DFT results

compound & case & method & remark & overall barrier (largest rise from any state to a later one, desorption included) [eV] \\
\hline
α-cristobalite SiO2(101) with 4.9 single silanols per nm² & reaction O-AlMe2* + OH → O-AlMe(CH2)* + H2O (hydrogen abstraction by a radical; following O-H* + AlMe3 → O-AlMe2* + CH4; the grafted Al is bonded to one O and one OH of the surface), 1.63 nm² cell & rev-vdW-DF2//r2SCAN+rVV10 & not checked against measurements; no saddle was found & 0.17 \\